DFT results

HfZrAu₂Ge₄ [#99] / r2SCAN / ħω_p: 4.54 eV / r.m.s. Fermi speed: 6.11 ×10⁵ m/s / ρ0 × λ: 15.4 ×10⁻¹⁶ Ω m² / lowest Drude plasma frequency: 4.08 eV / max. plasma freq.: 4.76 eV / resistivity–mean free path product along the best axis: 14.5 ×10⁻¹⁶ Ω m²
YRuH₅ [#71] / r2SCAN / volume: 9 Å³ per atom
La3Pt2Al4 [C2/m] / r2SCAN / unscreened intraband plasma energy: 2.80 eV / unscreened plasma energy (minimum over polarisation directions): 1.99 eV / position of the lowest plasmon resonance: 12.57 eV / plasmonic quality factor −ε1/ε2 at 633 nm: 0.22 / percentage of solar radiation absorbed by an opaque slab: 41 % / light transmittance τv of a 10 nm layer: 29 %
Sc₃IrPd₂ [#123] / r2SCAN / elastic constant C11: 184 GPa / elastic constant C12: 107 GPa / elastic constant C13: 117 GPa / elastic constant C33: 182 GPa / elastic constant C44: 56.1 GPa / elastic constant C66: 52.9 GPa
BaCa2WN4 [Pmn21] / r2SCAN / dE_g/dP: 46.5 meV/GPa / calculated change in band gap per unit volumetric strain: -3.59 eV / inverse volume compressibility: 77.1 GPa
RaThAs₂ [#166] / r²SCAN+rVV10 / conduction-band effective mass parallel to the ab plane: 0.31 m_e / conduction-band effective mass along c: 0.27 m_e
IrSn₃S [#15] / r2SCAN / S-site Vzz: 5.68 ×10²¹ V/m² / S-site field-gradient asymmetry parameter: 0.91 / magnitude of CQ(S): 9.53 MHz / highest NQR transition frequency for S: 5.38 MHz
CsPtS2 [Cmcm] / r²SCAN+rVV10 / mh* along c: 0.34 m_e / hole eff. mass (a direction): 9.6 m_e / hole effective mass along the b axis: 12 m_e
CaRhIrSi2 [I-4m2] / r2SCAN / unscreened intraband plasma energy: 4.57 eV / unscreened plasma energy (minimum over polarisation directions): 4.16 eV / position of the lowest plasmon resonance: 15.43 eV / percentage of solar radiation absorbed by an opaque slab: 47 % / light transmittance τv of a 10 nm layer: 30 % / bandwidth of hyperbolic dispersion: 0.00 eV
Mg₂TiIr₅Si₂ [#127] / r2SCAN / enthalpy of formation: -0.7 eV/atom
Ba₄Pd [#10] / r²SCAN+rVV10 / logarithmic derivative of the magnetic moment with respect to volume: -0.52 / inverse volume compressibility: 10.2 GPa
Sr₂Pd₆AsTe [#59] / r2SCAN / minimum palladium–arsenic bond distance d_min: 2.43 angstrom / minimum palladium–tellurium bond distance d_min: 2.59 angstrom / minimum strontium–palladium bond distance d_min: 3.14 angstrom